With r²SCAN, we obtain for TiPd12Bi3 (P4/mmm, tetragonal) a permittivity at 633 nm (ε1) of -0.30 and a permittivity at 633 nm (ε2) of 36.